| compound | system | functional | remark | result |
|---|---|---|---|---|
| gas-phase dissociative ionization e⁻ + BH2(NMe2) → BH2 + NMe2⁺ + 2 e⁻ | - | ωB97M-V//ωB97X-D3(BJ) | not checked against measurements; a ground state's spin is unsure; the ion is taken intact, though it has a lower isomer | thermodynamic energy threshold E_thr at 0 K 14.52 eV |
| a-In–Ga–Zn–O with cation ratio In:Ga:Zn = 10:1:1 | In atom (bonded to 6 O; 3.75 Å from the defect) at an O vacancy holding two H (charge +2; as one H on metal and a hydroxyl; the missing O was bonded to 2 In, 1 Ga and 1 Zn; nearest metals In at 2.1 Å, Zn at 2.2 Å, In at 2.2 Å, Ga at 2.4 Å and Ga at 3.7 Å) | LAK on r2SCAN geometries | such values missed their lab check, which had only other elements; a learned potential made the glass | ¹¹⁵In quadrupolar coupling constant C_Q 236 MHz |
| elementary step Al(CH3CH(CH2)CH3)Cl* → CH3CH(CH2)CH3* + AlCl* over Al3Sc(111) (Al/Sc-terminated) | - | rev-vdW-DF2 | this method puts whole depositions too far uphill | energy of reaction with all species adsorbed separately 0.42 eV |
| P2O5-SiO2 glass with an atomic ratio Si:P of 8:1 (model composition Si32P4O74) | one Kr atom, at one supercell's bottleneck, with a closest Kr–O contact of 3.00 Å and its centre 2.84 Å from the nearest atom of the empty host | r2SCAN+rVV10 | the glass is a bond-switching model; bonds of the glass change; the gas only turns or shifts at the saddle; counted from a lower form of the glass | diffusion jump length λ 0.1 Å; max net atomic shift over the hop (glass atoms only) 2.4 Å; migration energy Em for that individual jump from its shallower side, computed with coarser settings 0.81 eV; barrier height of that single hop above the lower of its two minima, at coarser numerical settings 1.06 eV |
| GaN | Ge_N, q = +1, S = 1, approx. C3v | DD-PBE0 on HSE06 geometries | - | net spin magnetization summed over all Ga sites 0.44 electrons; net spin magnetization summed over all Ge sites 0.80 electrons; net spin magnetization summed over all N sites 0.76 electrons |
| freestanding Al2O3 thin film with (100) surfaces and 6 cation layers derived from the bulk θ structure (C2/m) | indexed with a = 11.8 Å, b = 2.9 Å, c = 5.6 Å, (2×1) slab, each surface with 2 adsorbed H2O per 33 Å² | r2SCAN+rVV10 | not checked against measurements | average bond length d_avg of surface O coordinated to 3 metal atoms 1.84 Å; mean Bader charge of 3-coordinate oxygen at the surface -1.66 e; average metal–OH bond length of surface μ_1-OH 1.87 Å; average Bader charge on surface OH species coordinated to 1 metal atom -0.79 e; mean bond distance from surface OH to its 3 neighbouring cations 2.04 Å; average Bader charge on surface OH groups coordinated to 3 metal atoms -0.86 e |
| alpha-quartz SiO2 | Ga_Si, charge +1, spin 1, about C1 symmetry, nucleus: Si with 4 O at 1.58 to 1.69 Å, 1.69 Å from the atom with the most spin, the lower in isotropic coupling's size of 2 such | r2SCAN on HSE06 geometries | HSE06, which gave the structure, may spread the hole too far | ∫(ρ↑ − ρ↓) dV over the atom's Voronoi cell -0.016 electrons |
| amorphous gallium zinc oxide with an atomic Ga:Zn ratio of 2:1 | O atom (bonded to 3 Ga; 3.08 Å from the defect) at an O vacancy holding one H (charge +1; as H on metal; the missing O was bonded to 3 Ga; nearest metals Ga at 1.8 Å, Ga at 2.0 Å, Ga at 2.3 Å, Ga at 3.3 Å and Zn at 3.4 Å) | LAK on r2SCAN geometries | such values missed their lab check; a learned potential made the glass; the sign means little, as η is near 1 | electric quadrupole coupling constant C_Q of the O-17 nucleus 4.35 MHz |
| N on O's site in a stack of orthorhombic Hf0.5Zr0.5O2 between W(001) electrodes with 6.0 more O per nm² | 9.1 Å from the electrode's outer plane at interface 2, in the orthorhombic Hf0.5Zr0.5O2, at a site bonded to 2 Hf + 1 Zr, 7.5×10¹³ per cm² | HSE06 hybrid DFT | one site in one model | defect charge state with EF aligned to the electrode Fermi level -1 e; defect-to-electrode electron transfer (Bader charge analysis) -0.43; minimum bond length at the N atom (N–Zr bond) 2.03 Å; charge state of the N atom by Bader charge partitioning -1.74 e |
| amorphous In-Ga-Zn oxide (In:Ga:Zn = 1:3:6) | Zn atom (bonded to 4 O; 3.54 Å from the defect) at an O vacancy holding one H (charge +1; as H on metal; the missing O was bonded to 1 In, 1 Ga and 1 Zn; nearest metals Ga at 2.0 Å, Zn at 2.3 Å, In at 2.7 Å, Zn at 3.3 Å and Zn at 3.5 Å) | r2SCAN meta-GGA | not checked against measurements; a learned potential made the glass; includes a lasting rearrangement of the glass; without the cell's charged background, about 0.2 eV higher per unit of positive charge; with the core hole its sign may differ | initial-state contribution to the Zn 1s binding energy shift from the average over Zn atoms in the defect-free film 0.08 eV; change in the atom's initial-state Zn 1s binding energy on introducing the defect 0.16 eV |
| low-density non-crystalline InGaZnO4 (mass density 5.53 g/cm³) | 12 non-hydroxyl O atoms (those within 4 Å of the defect) at interstitial H (charge +1; as a hydroxyl; nearest metals Ga at 2.5 Å, In at 2.7 Å, In at 2.7 Å, In at 2.8 Å and Zn at 3.1 Å) | r2SCAN meta-GGA | not checked against measurements; a learned potential made the glass; without the cell's charged background, about 0.2 eV higher per unit of positive charge | mean O 1s ΔBE (initial state, same atoms, defective minus defect-free) 0.06 eV |
| the gas-phase dissociative ionization e⁻ + MoCl2(OMe) → MoCl(OMe) + Cl⁺ + 2 e⁻ | - | ωB97M-V//ωB97X-D3(BJ) | not checked against measurements | thermodynamic energy threshold E_thr at 0 K 17.21 eV |